## silanol-terminated SiO2(101) in the α-cristobalite structure, α_OH = 4.9 OH/nm² (single silanols only), reaction O-W(NtBu)2(NMe2)* + O3 → O-W(NtBu)2(NMeCH2-OOOH)* (oxidant's insertion; following O-H* + W(NtBu)2(NMe2)2 → O-W(NtBu)2(NMe2)* + HNMe2; the grafted W is bonded to one O of the surface), surface supercell of 1.63 nm²
HSE06-D3(BJ)//r²SCAN+rVV10 results
remark: not checked against measurements; a higher saddle may lie on the way; a lower path may exist; an electron probably moves on adsorption; one determinant describes ozone poorly; the surface has already gained unpaired spins
ΔE‡ (from the adsorbed state): 0.58 eV
overall activation energy, largest rise from any state to a later one: 0.58 eV

## OH-terminated α-Al2O3(0001) with a bridging-OH coverage of 15.3 per nm², reaction O-H* + Cu(hfac)2 → O-Cu(hfac)* + Hhfac (first ligand exchange), surface supercell of 1.37 nm²
HSE06-D3(BJ)//r²SCAN+rVV10 results
remark: r2SCAN+rVV10 missed its lab check on barriers; crowded by its periodic images
ΔE‡ (from the adsorbed state): 1.22 eV
saddle-point energy relative to the separated reactants: -0.72 eV
reverse barrier from the adsorbed products: 0.11 eV

## otherwise Cl-covered Ge(001)-2×1, reaction Ge2H6(g) → Ge2H5* + H* (dissociative adsorption) at the two atoms of one dimer (bare Ge and bare Ge), 2.56 nm² cell
RPBE//r²SCAN+rVV10 results
remark: r2SCAN+rVV10 missed its lab check on barriers
ΔE‡ (from the adsorbed state): 0.65 eV
saddle-point energy relative to the separated reactants: 0.53 eV
ΔE‡_rev: 1.41 eV

## otherwise clean Si(001)-2×1, reaction I* + H* → HI(g) (recombinative desorption) at neighbouring atoms of two dimers in one row (Si-I and Ge-H), simulation cell of area 2.36 nm²
rev-vdW-DF2//r²SCAN+rVV10 results
remark: r2SCAN+rVV10 missed its lab check on barriers; a state with two lone dangling bonds may have a lower, spin-polarized form; no saddle was found
activation energy E_a: 1.99 eV

## otherwise clean GaAs(001)-β2(2×4) surface, reaction Ga(C2H5)2* → GaC2H5* + H* + C2H4(g) (β-hydride elimination; the group's β H atom goes to a surface As atom that is two bonds from its site) at a threefold atom at the trench's edge and the dimer atom that it bears (Ga-H and As-Ga(C2H5)2), surface supercell of 2.55 nm²
rev-vdW-DF2//r²SCAN+rVV10 results
remark: not checked against measurements
activation barrier relative to the start of the reaction pathway: 2.11 eV
reverse barrier from the adsorbed products: 0.41 eV
overall reaction barrier, maximum energy rise from any state to a subsequent state, including product desorption: 2.11 eV

## otherwise H-terminated AlN(0001), reaction OH* + H* → H2O(g) (recombinative desorption) at two neighbouring top atoms (Al-OH and Al-H), H-covered to 0.75 monolayer, 1.00 nm² periodic surface cell
ωB97M-V//r²SCAN+rVV10 results
remark: r2SCAN+rVV10 missed its lab check on barriers; a higher saddle may lie on the way
barrier height: 2.54 eV
reverse barrier from the adsorbed products: 0.00 eV
overall reaction barrier, maximum energy rise from any state to a subsequent state, including product desorption: 4.32 eV

## clean NiO(100) surface, etch step SF6(g) → 2 F (each on 1 Ni) + SF4 (on 1 Ni), where the SF4 is held only through its F, with no bond from its S to the surface (SF6 breaking its S-F bond), cell area 1.38 nm²
r²SCAN+rVV10 results
remark: not checked against measurements; a barrierless path may exist; a spin crossing wasn't calculated; a structure isn't fully relaxed; no Hubbard U
barrier height measured from the adsorbed state: 0.55 eV
transition-state energy vs. reactants at infinite separation: 0.19 eV
activation barrier in the reverse direction: 1.22 eV
overall energy barrier (largest energy rise from any state to any later state): 0.55 eV

## clean InP(110), reaction Zn(C2H5)2(g) → ZnC2H5* + C2H5* (dissociative adsorption; ZnC2H5 goes to the P atom and C2H5 to the In atom) at two top atoms that face each other across a trough (bare In and bare P), 1.47 nm² cell
RPBE//r²SCAN+rVV10 results
remark: r2SCAN+rVV10 missed its lab check on barriers
intrinsic activation energy (adsorbed state to transition state): -0.14 eV
relative energy of the TS (separated reactants = 0): 0.21 eV
barrier ΔE‡ to the back reaction: 0.31 eV
overall activation energy (maximum energy increase from any state to any later state): 0.36 eV

## Au(111) surface, no adsorbates or surface termination groups, reaction NH3 → NH2* + H* (dissociative adsorption), surface supercell of 1.16 nm²
r²SCAN+rVV10 results
remark: this method missed its lab check on barriers
ΔE‡ (from the adsorbed state): 2.17 eV
saddle-point energy relative to the separated reactants: 1.50 eV
ΔE‡_rev: 0.23 eV

## H/InN(000-1), reaction GaCl(g) + H* → GaHCl* (insertion in a surface bond) at a surface N atom, H-covered to 0.75 monolayer, 1.30 nm² periodic surface cell
HSE06-D3(BJ)//r²SCAN+rVV10 results
remark: not checked against measurements
ΔE‡ (from the adsorbed state): 2.05 eV
saddle-point energy relative to the separated reactants: 0.17 eV
ΔE‡_rev: 1.04 eV

## bare wurtzite ZnO(10-10), reaction H2 → H* + H* (dissociative adsorption), simulation cell of area 1.34 nm²
HSE06-D3(BJ)//r²SCAN+rVV10 results
remark: r2SCAN+rVV10 missed its lab check on barriers
intrinsic activation energy (adsorbed state to transition state): 0.18 eV
relative energy of the TS (separated reactants = 0): -0.03 eV
overall activation energy (maximum energy increase from any state to any later state): 0.18 eV

## Cl/Si(100)-(2×1) with Cl-Si-Si-Cl dimers, etch step ClF3(g) → ClF (near the surface, with no covalent bond to it) + F (held as an anion, near the surface but with no covalent bond to it) + F (on the site's own Si), with the surface's Si-Si parted (the first reaction of ClF3 near the Si-Si dimer bond of (*Si)2(*SiCl)SiCl), in-plane cell area of 1.18 nm²
HSE06-D3(BJ)//r²SCAN+rVV10 with a ωB97M-V cluster correction results
remark: r2SCAN+rVV10 missed its lab check on barriers; a spin crossing wasn't calculated; another bond may react more easily; the path was followed in a higher electronic state
barrier height ΔE‡ above the adsorbed pre-reaction complex: 0.53 eV
relative TS energy (separated reactants = 0): 0.48 eV
overall activation energy (maximum energy increase from any state to any subsequent state): 0.53 eV

## phosphosilicate glass with one P to eight Si (modelled as Si32P4O74), reaction Si-O + H2S → Si-SH + H-O of one molecule with one Si-O bond, at the bond with the lowest transition state found
PBE0-D3(BJ) on r²SCAN+rVV10 geometries results
remark: barely checked against measurements; the glass is a bond-switching model; probably about 0.2 eV too low, to judge by coupled cluster on molecules
activation barrier ΔE‡ referenced to the molecule's most stable precursor state at the bond: 1.38 eV

## LiF (100) surface, ligand transfer F* + Sn(CH3)4 → CH3* + SnF(CH3)3, which hands CH3 to a top Li atom (originally bonded to 5 F), cell area 1.18 nm²
RPBE//r²SCAN+rVV10 results
remark: r2SCAN+rVV10 missed its lab check on barriers; a lower path may exist
barrier height measured from the adsorbed state: 2.69 eV
transition-state energy vs. reactants at infinite separation: 2.98 eV
reverse barrier from the adsorbed products: 0.40 eV
overall activation energy with desorption included, taken as the largest climb from any state to a later one: 2.98 eV

## non-crystalline WO3, reaction W-O + NH3 → W-NH2 + H-O of one molecule with one W-O bond, via the lowest-energy TS located among the bonds studied
PBE0-D3(BJ) on r²SCAN+rVV10 geometries results
remark: barely checked against measurements; a learned potential made the glass; its cells are open ones, with large voids; probably about 0.2 eV too low, to judge by coupled cluster on molecules; the search is unsure in glasses with a metal
activation barrier ΔE‡ referenced to the molecule's most stable precursor state at the bond: 0.90 eV

## Co(0001) surface, no adsorbates or surface termination groups, reaction AlMe2* → AlMe* + Me* (further dissociation; following AlMe3 → AlMe2* + Me*; the grafted Al is bonded to three Co of the surface), surface supercell of 0.84 nm²
r²SCAN+rVV10 results
remark: not checked against measurements
activation barrier relative to the start of the reaction pathway: 0.09 eV
ΔE‡_rev: 0.51 eV

## hydroxylated bixbyite Y2O3(111) facet with bridging OH groups at a density of 3.1 per square nanometre, reaction OH* + MeOH → OMe* + H2O (surface group's replacement), simulation cell of area 1.94 nm²
RPBE//r²SCAN+rVV10 results
remark: not checked against measurements; the product isn't quite the equation's
intrinsic activation energy (adsorbed state to transition state): 0.39 eV
relative energy of the TS (separated reactants = 0): -0.16 eV
reverse barrier from the adsorbed products: 0.31 eV
effective barrier with desorption included (largest climb from any state to a later one along the reaction path): 0.73 eV

## NH2/NH-terminated β-Si3N4(0001) (6.0 NH2/nm², 6.0 NH/nm²), etch step (*N)2SnF2 + HF(g) → (*N)SnF3···*NH (HF adding across the Sn-N back bond; once the site has reacted with 1 HF; Sn in place of the reacting Si atom; the site also has a dative bond to *NH2), in-plane cell area of 1.50 nm²
r²SCAN+rVV10 results
remark: this method missed its lab check on barriers
barrier height ΔE‡ above the adsorbed pre-reaction complex: 0.42 eV
relative TS energy (separated reactants = 0): -0.45 eV
backward activation energy E_a,b: 0.52 eV

## amorphous Ta2O5 surface with a coverage of 4.7 OH/nm², etch step *Ta + *OH + HF(g) → *Ta-F + H2O(g) (HF turning OH into H2O), r(Ta–O) 1.90, 1.90, 1.90, 2.04, 2.09 and 2.10 Å in the initial state, 1.27 nm² cell
r²SCAN+rVV10 results
remark: not checked against measurements; a higher saddle may lie on the way; one patch of a glass that a learned potential made; other bonds change too; the saddle covers only a later part of the step; the surface is metastable, as it has a lower form
barrier height ΔE‡ above the adsorbed pre-reaction complex: 0.49 eV

## non-crystalline GeSe, reaction Ge-Ge + H2S → Ge-SH + H-Ge of one molecule with one Ge-Ge bond, cleaving one typical 2.72 Å bond, attacked Ge center with 2 Se and 1 Ge ligands, leaving Ge with 2 Se and 2 Ge, angles to the bond at the leaving atom 114°, 115° and 127°
r²SCAN on r²SCAN+rVV10 geometries results
remark: barely checked against measurements; a learned potential made the glass; other bonds change too; probably about 0.2 eV too low, to judge by coupled cluster on molecules
activation barrier ΔE‡ referenced to the molecule's most stable precursor state at the bond: 0.29 eV

## Al(111) surface, no adsorbates or surface termination groups, reaction F* + H* → HF (ligand's removal by adsorbed hydrogen; following HF → F* + H*), surface supercell of 1.10 nm²
rev-vdW-DF2//r²SCAN+rVV10 results
remark: not checked against measurements
barrier height: 1.30 eV
reverse barrier from the adsorbed products: 0.24 eV

## otherwise clean GaSb(110), reaction PH3(g) + Cl* → PH2* + HCl(g) (exchange with a surface group; the molecule's H atom bonds to the surface group's Cl atom, and the rest of the molecule stays on the surface) at a surface Ga atom, a neighbouring Sb bears H, 1.58 nm² cell
r²SCAN+rVV10 results
remark: not checked against measurements; the saddle may be that of another motion
ΔE‡ (from the adsorbed state): 1.19 eV
saddle-point energy relative to the separated reactants: 0.21 eV
reverse barrier from the adsorbed products: 0.03 eV
overall reaction barrier, maximum energy rise from any state to a subsequent state, including product desorption: 1.73 eV

## amorphous InGaZnO4 surface with 6.9 OH groups per square nanometer, reaction O-H* + SnCl4 → O-SnCl3* + HCl (first ligand exchange), simulation cell of area 1.16 nm²
HSE06-D3(BJ)//r²SCAN+rVV10 results
remark: r2SCAN+rVV10 missed its lab check on barriers; a higher saddle may lie on the way; no saddle was found; one patch of a glass that a learned potential made; other bonds change too
intrinsic activation energy (adsorbed state to transition state): 1.33 eV

## non-crystalline Si2N2O, reaction Si-N + HCl → Si-Cl + H-N of one molecule with one Si-N bond, via the lowest-energy TS located among the bonds studied
rev-vdW-DF2 on r²SCAN+rVV10 geometries results
remark: barely checked against measurements; a learned potential made the glass; probably about 0.2 eV too low, to judge by coupled cluster on molecules; the molecule may have easier ways to react; the attacked bond doesn't fully break
activation barrier ΔE‡ referenced to the molecule's most stable precursor state at the bond: 0.10 eV

## otherwise clean GaP(110), reaction Al(CH3)2* → AlCH3* + CH3* (decomposition of an adsorbed fragment; the group's CH3 moves to a surface Ga atom that is bonded to its site, and its Al atom bonds to a surface P atom that is two bonds from its site) at two bonded surface atoms (Ga-CH3 and P-Al(CH3)2), 1.25 nm² cell
RPBE//r²SCAN+rVV10 results
remark: r2SCAN+rVV10 missed its lab check on barriers; the surface rearranged as it relaxed
E_a from the initial state of the path: 0.45 eV
barrier ΔE‡ to the back reaction: 0.05 eV

## hydroxylated rutile SnO2(110) with 4.7 on-top OH and 4.7 bridging OH per square nanometre, reaction OH* + HCOOH → O2CH* + H2O (surface group's replacement), surface supercell of 1.29 nm²
ωB97M-V//r²SCAN+rVV10 results
remark: not checked against measurements; sensitive to the slab's thickness
ΔE‡ (from the adsorbed state): 1.13 eV
saddle-point energy relative to the separated reactants: 0.42 eV
reverse barrier from the adsorbed products: 1.13 eV